Simulation summary

crystal	space group	method	result
SrSnV2O8	C2/c	r2SCAN	per-atom electron population of the occupied Sn(5s) states 0.6; centroid of the occupied Sn 5s PDOS (E_VBM = 0) -6.23 eV; per-atom electron population of the occupied Sn(5p) states 0.8; centroid of the occupied Sn 5p PDOS (E_VBM = 0) -3.94 eV; per-atom electron population of the occupied V(3d) states 2.9; centroid of the occupied V 3d PDOS (E_VBM = 0) -2.78 eV
TiYAs	P4/nmm	r2SCAN	per-atom electron population of the occupied Y(4d) states 2.2; barycentre of the filled part of the Y 4d band referenced to the Fermi energy -2.28 eV; per-atom electron population of the occupied Ti(3d) states 3.0; barycentre of the filled part of the Ti 3d band referenced to the Fermi energy -1.33 eV; per-atom electron population of the occupied As(4s) states 1.5; barycentre of the filled part of the As 4s band referenced to the Fermi energy -11.69 eV
Ni2TiHf	R-3m	r2SCAN	per-atom electron population of the occupied Hf(5d) states 3.2; barycentre of the filled part of the Hf 5d band referenced to the Fermi energy -2.52 eV; per-atom electron population of the occupied Ti(3d) states 2.9; barycentre of the filled part of the Ti 3d band referenced to the Fermi energy -2.22 eV; per-atom electron population of the occupied Ni(3d) states 8.8; barycentre of the filled part of the Ni 3d band referenced to the Fermi energy -2.51 eV
Sr5Ge2Bi2	Cmce	r2SCAN+rVV10	per-atom electron population of the occupied Ge(4s) states 1.7; barycentre of the filled part of the Ge 4s band referenced to the Fermi energy -7.81 eV; per-atom electron population of the occupied Ge(4p) states 3.6; barycentre of the filled part of the Ge 4p band referenced to the Fermi energy -1.63 eV; per-atom electron population of the occupied Bi(6s) states 1.8; barycentre of the filled part of the Bi 6s band referenced to the Fermi energy -9.91 eV
PdYAs	P-62m	r2SCAN	per-atom electron population of the occupied Y(4d) states 2.1; per-atom electron population of the occupied Pd(4d) states 9.3; barycentre of the filled part of the Pd 4d band referenced to the Fermi energy -3.23 eV; per-atom electron population of the occupied As(4s) states 1.5; barycentre of the filled part of the As 4s band referenced to the Fermi energy -11.75 eV; per-atom electron population of the occupied As(4p) states 3.8
IrBaH5	Pna2_1	r2SCAN	per-atom electron population of the occupied Ba(5p) states 6.0; centroid of the occupied Ba 5p PDOS (E_VBM = 0) -11.79 eV; per-atom electron population of the occupied Ir(5d) states 8.1; centroid of the occupied Ir 5d PDOS (E_VBM = 0) -1.62 eV; per-atom electron population of the occupied H(1s) states 1.3; centroid of the occupied H 1s PDOS (E_VBM = 0) -3.22 eV
Sn4RhRu	I4/mcm	r2SCAN	per-atom electron population of the occupied Ru(4d) states 7.6; barycentre of the filled part of the Ru 4d band referenced to the Fermi energy -2.27 eV; per-atom electron population of the occupied Rh(4d) states 8.5; barycentre of the filled part of the Rh 4d band referenced to the Fermi energy -2.47 eV; per-atom electron population of the occupied Sn(5s) states 1.4; barycentre of the filled part of the Sn 5s band referenced to the Fermi energy -7.49 eV
Ga4Pt2Sr3	C2/m	r2SCAN	per-atom electron population of the occupied Pt(5d) states 9.2; barycentre of the filled part of the Pt 5d band referenced to the Fermi energy -3.11 eV; per-atom electron population of the occupied Ga(4s) states 1.3; barycentre of the filled part of the Ga 4s band referenced to the Fermi energy -6.34 eV; per-atom electron population of the occupied Ga(4p) states 2.5; barycentre of the filled part of the Ga 4p band referenced to the Fermi energy -2.28 eV
ZnGa2Te2S2	C2	r2SCAN+rVV10	per-atom electron population of the occupied Zn(3d) states 10; centroid of the occupied Zn 3d PDOS (E_VBM = 0) -7.05 eV; per-atom electron population of the occupied Ga(4s) states 1.1; centroid of the occupied Ga 4s PDOS (E_VBM = 0) -7.65 eV; per-atom electron population of the occupied Ga(4p) states 1.8; per-atom electron population of the occupied Te(5s) states 1.7
GaIn2Y	P4/mmm	r2SCAN	per-atom electron population of the occupied Ga(4s) states 1.2; barycentre of the filled part of the Ga 4s band referenced to the Fermi energy -5.84 eV; per-atom electron population of the occupied Ga(4p) states 2.0; barycentre of the filled part of the Ga 4p band referenced to the Fermi energy -2.85 eV
PdMn2O6	P-31m	r2SCAN+U+rVV10	per-atom electron population of the occupied Mn(3d) states 4.8; centroid of the occupied Mn 3d PDOS (E_VBM = 0) -3.81 eV; per-atom electron population of the occupied Pd(4d) states 7.9; centroid of the occupied Pd 4d PDOS (E_VBM = 0) -3.58 eV; per-atom electron population of the occupied O(2p) states 4.8; centroid of the occupied O 2p PDOS (E_VBM = 0) -3.00 eV
rubidium metaphosphate	P2_1/c	r2SCAN	per-atom electron population of the occupied Rb(4p) states 6.0; centroid of the occupied Rb 4p PDOS (E_VBM = 0) -7.96 eV; per-atom electron population of the occupied P(3p) states 1.2; centroid of the occupied P 3p PDOS (E_VBM = 0) -5.14 eV; per-atom electron population of the occupied O(2p) states 5.0; centroid of the occupied O 2p PDOS (E_VBM = 0) -2.42 eV
ICl2	P1	r2SCAN+rVV10	per-atom electron population of the occupied I(5p) states 4.4; centroid of the occupied I 5p PDOS (E_VBM = 0) -2.48 eV; per-atom electron population of the occupied Cl(3p) states 5.3; centroid of the occupied Cl 3p PDOS (E_VBM = 0) -2.46 eV
InAuNi2	Fm-3m	r2SCAN	per-atom electron population of the occupied In(5p) states 2.5; barycentre of the filled part of the In 5p band referenced to the Fermi energy -3.95 eV
SrCaNiZn	R3m	r2SCAN+rVV10	per-atom electron population of the occupied Ni(3d) states 9.2; barycentre of the filled part of the Ni 3d band referenced to the Fermi energy -1.56 eV; per-atom electron population of the occupied Zn(3d) states 10; barycentre of the filled part of the Zn 3d band referenced to the Fermi energy -7.39 eV
CdMg3Ba2	P6_3/mmc	r2SCAN	per-atom electron population of the occupied Ba(5p) states 6.0; barycentre of the filled part of the Ba 5p band referenced to the Fermi energy -14.22 eV; per-atom electron population of the occupied Cd(4d) states 10; barycentre of the filled part of the Cd 4d band referenced to the Fermi energy -8.71 eV
Rh4RuV	Cmmm	r2SCAN	per-atom electron population of the occupied V(3d) states 3.7; barycentre of the filled part of the V 3d band referenced to the Fermi energy -2.23 eV; per-atom electron population of the occupied Ru(4d) states 7.2; barycentre of the filled part of the Ru 4d band referenced to the Fermi energy -2.93 eV; per-atom electron population of the occupied Rh(4d) states 8.2; barycentre of the filled part of the Rh 4d band referenced to the Fermi energy -2.96 eV
C17H15NO2	P-1	r2SCAN+rVV10	per-atom electron population of the occupied C(2p) states 2.8; centroid of the occupied C 2p PDOS (E_VBM = 0) -5.02 eV; per-atom electron population of the occupied H(1s) states 0.7; centroid of the occupied H 1s PDOS (E_VBM = 0) -5.72 eV; per-atom electron population of the occupied O(2p) states 4.4; centroid of the occupied O 2p PDOS (E_VBM = 0) -3.96 eV
GaPd2Y	R-3m	r2SCAN	per-atom electron population of the occupied Y(4d) states 1.9; barycentre of the filled part of the Y 4d band referenced to the Fermi energy -2.66 eV; per-atom electron population of the occupied Pd(4d) states 9.3; barycentre of the filled part of the Pd 4d band referenced to the Fermi energy -3.44 eV; per-atom electron population of the occupied Ga(4s) states 1.2; barycentre of the filled part of the Ga 4s band referenced to the Fermi energy -6.91 eV
Pu3InCs2O12	C2/m	r2SCAN+U	per-atom electron population of the occupied Cs(5p) states 5.9; centroid of the occupied Cs 5p PDOS (E_VBM = 0) -7.06 eV; per-atom electron population of the occupied In(5s) states 0.5; centroid of the occupied In 5s PDOS (E_VBM = 0) -6.12 eV; per-atom electron population of the occupied In(5p) states 0.6; centroid of the occupied In 5p PDOS (E_VBM = 0) -4.00 eV
Sn6Ti10B	P-31m	r2SCAN	per-atom electron population of the occupied Ti(3d) states 2.9; barycentre of the filled part of the Ti 3d band referenced to the Fermi energy -1.46 eV; per-atom electron population of the occupied Sn(5s) states 1.4; barycentre of the filled part of the Sn 5s band referenced to the Fermi energy -7.98 eV; per-atom electron population of the occupied Sn(5p) states 3.1; barycentre of the filled part of the Sn 5p band referenced to the Fermi energy -2.91 eV
dicalcium magnesium disilicate	P2_1/c	r2SCAN	per-atom electron population of the occupied Si(3p) states 0.9; centroid of the occupied Si 3p PDOS (E_VBM = 0) -3.67 eV; per-atom electron population of the occupied O(2p) states 5.3; centroid of the occupied O 2p PDOS (E_VBM = 0) -2.07 eV
YKFr2F6	Fm-3m	r2SCAN	per-atom electron population of the occupied K(3p) states 6.0; centroid of the occupied K 3p PDOS (E_VBM = 0) -8.80 eV; per-atom electron population of the occupied Y(4d) states 1.0; centroid of the occupied Y 4d PDOS (E_VBM = 0) -1.21 eV; per-atom electron population of the occupied F(2p) states 5.7; centroid of the occupied F 2p PDOS (E_VBM = 0) -0.49 eV
Sn2In3Co2Zr4	P2/m	r2SCAN	per-atom electron population of the occupied In(5p) states 2.2; barycentre of the filled part of the In 5p band referenced to the Fermi energy -3.12 eV; per-atom electron population of the occupied Sn(5s) states 1.3; barycentre of the filled part of the Sn 5s band referenced to the Fermi energy -8.06 eV; per-atom electron population of the occupied Sn(5p) states 2.8; barycentre of the filled part of the Sn 5p band referenced to the Fermi energy -3.36 eV